Calculated properties

Q: What does HSE06 give for ThSiS$_4$ [I$\bar{4}$2d]?
A: The calculated electronic band gap is 3.1 eV.

Task: estimate the r²SCAN+rVV10 result for the Ag$_2$CdSiTeSe$_3$ (010) surface [Cm].
Answer: surface formation energy 0.5 J m-2

Q: What does PBEsol give for LaCo$_3$Ni$_2$ [P6/mmm] (compare: mixture)?
A: The V$_0$ (PBEsol) is 13.78 Å³/atom, the E$_f$ (PBEsol) is -0.084 eV per atom and the maximum atomic moment m$_{max}$ at the PBEsol level is 1.47 Bohr magnetons.

Q: What does r²SCAN give for Nb11MnSi24 [C222]?
A: The volume per atom is 14 Å³/atom.